With r²SCAN+rVV10, we obtain for BaBe2N2 (I4/mmm) a calculated energy band gap of 1.26 eV.
With r²SCAN+D4, we obtain for (HCl)(C6HO2Cl3) (P1) an E_form of -0.28 eV/atom.
With r²SCAN+rVV10, we obtain for Rb9Te10 (P2/m) an average volume per atom of 39.7 A^3/atom.
Calculations on hexagonal Na3P (P63/mmc) with HSE06 yield a calculated direct band gap of 1.13 eV.
Calculations on BaSc2O4 (Cmcm) with r²SCAN yield an E_form of -3.52 eV/atom.
With r²SCAN, we obtain for Eu2Pd4Pt2B (Imm2) a modulus of rigidity of 43 GPa and a Young's modulus of 117 GPa.
With r²SCAN+U, we obtain for Mn4FeCr3F20 (P-1) an average volume per atom of 13.0 A^3/atom.
Calculations on AlSiCN (P3m1) with HSE06 yield a calculated energy band gap of 4.10 eV.
Calculations on Rb2PdI5 (P4/mmm) with r²SCAN+rVV10 yield a ρ_calc of 4.49 g/cm^3, an energy above the convex hull of competing phases of 22 meV atom⁻¹, a crystal binding energy relative to isolated atoms of 2.62 eV/atom and a density of states at the Fermi level of 0.16 per eV per atom.
With r²SCAN, we obtain for Sr3CoON2 (P4/mmm) a maximum local moment m_max of 2.06 μB, a magnetization of 0.00 T and an E(lowest non-FM order) − E(FM) of -13 meV per magnetic atom.
With r²SCAN, we obtain for CsCdP (P-6m2) a calculated energy band gap of 0.62 eV.
With r²SCAN, we obtain for NaMn4P3 (P4/mmm) a maximum local moment m_max of 3.69 μB, a magnetization of 0.00 T and an E(lowest non-FM order) − E(FM) of -210 meV per magnetic atom.
With r²SCAN+rVV10, we obtain for Bi4O5Se (Cmme) a ρ_calc of 9.17 g/cm^3 and a crystal binding energy relative to isolated atoms of 3.89 eV/atom.
With r²SCAN+D4, we obtain for HfMoO4(TeO3) (R3) an E_form of -2.29 eV/atom.
With optB86b-vdW, we obtain for Pt3Te2Se4 (C2/m) an average volume per atom of 22.1 A^3/atom.
Calculations on brannerite-type CdV2O6 (C2/m) with r²SCAN yield a ρ_calc of 4.80 g/cm^3, an energy above the convex hull of competing phases of -15 meV atom⁻¹ and a crystal binding energy relative to isolated atoms of 5.35 eV/atom. As measured, it has a density of 4280 kg/m³, or 4.28 g/cm³.
With evGW0, we obtain for Ca(HSO4)2·H2O (C2/c) a calculated energy band gap of 10.16 eV.
Calculations on MgAuP (Pnma) with r²SCAN yield an E_form of -0.35 eV/atom.
With r²SCAN+rVV10, we obtain for (POBr3)2(Br2) (P-1) an E_form of -0.68 eV/atom.
With r²SCAN+rVV10, we obtain for Ca4LaSb4 (P6_322) a ρ_calc of 4.72 g/cm^3, an energy above the convex hull of competing phases of 163 meV atom⁻¹, a crystal binding energy relative to isolated atoms of 3.81 eV/atom and a density of states at the Fermi level of 0.45 per eV per atom.
Calculations on ZrRhGe (Pnma) with r²SCAN yield a magnetic moment per atom of 0.00 μB per atom.
With r²SCAN+rVV10, we obtain for GaCrSe3 (P-3m1) (remark: the magnetic order is undecided) a magnetic moment per atom of 0.60 μB per atom.
Calculations on FrFeSn2O6 (P-1) with r²SCAN+U yield a ρ_calc of 5.43 g/cm^3.
With r²SCAN, we obtain for Ce2Ni3Si5 (Ibam) a ρ_calc of 6.34 g/cm^3, an energy above the convex hull of competing phases of -9 meV atom⁻¹, a crystal binding energy relative to isolated atoms of 5.31 eV/atom and a density of states at the Fermi level of 0.64 per eV per atom.